Computed values

r²SCAN run on Cu1 F6 Na2 Ni1 (P21/c) finished: maximum atomic magnetic moment μ_max = 1.68 μB, saturation magnetisation μ_0M_s = 0.00 T, min(E_non-FM) − EFM = -36 meV per magnetic atom
r2SCAN+U run on Cr1 F5 O1 Tc1 (P2/c), (1 1 0) slab finished: E_vac − EF = 6.35 eV
HSE run on Cs2 Si1 Zn1 (Cmcm) finished: calculated minimum vertical gap between the valence and conduction bands = 1.03 eV, bandgap calculated with spin–orbit coupling (SOC) = 1.03 eV
r2SCAN+rVV10 run on P1 Rb1 S2 Sc2 (P-3m1) finished: net magnetization = 0.00 Bohr magnetons per atom
r²SCAN run on Ca1 Ru1 Se5 Si1 (Pca21) finished: cell volume per atom = 23.7 Å^3/atom
PBEsol+DMFT at 600 K with a fixed double counting, paramagnetic run on Hf1 O1 Ti2 (Cmmm) finished: energy gap from paramagnetic DMFT = 0.0 eV, mass enhancement m*/m from DFT+DMFT = 1.13, DMFT-calculated electronic heat capacity coefficient per f.u. = 5.7 mJ/(mol K²), instantaneous local moment (DFT+DMFT) = 1.59 μB, long-time local moment from DMFT = 0.10 μB
HSE run on Li4SbN3 (Ibca) finished: calculated minimum vertical gap between the valence and conduction bands = 2.93 eV
r2SCAN+U run on Ba1 Fe8 In4 O24 V2 (P-3m1) finished: calculated E_gap = 2.06 eV